DFT results

According to DFT (r2SCAN), hexagonal CrNbSi [P6̄2m, no. 189] has a maximum local magnetic moment of 2.36 μB, a μ_0M_s of 0.58 T, a magnitude of the spin polarization at the Fermi level of 29 % and an energetic preference for ferromagnetism over the lowest-lying alternative ordering of 58 meV per magnetic atom.

According to DFT (r2SCAN), monoclinic CuLuTe₂ [P2/m, no. 10] has a density of 7.54 g/cc, a formation energy with respect to competing phases of 30 meV per atom and a cohesive energy E_c of 4.16 eV per atom.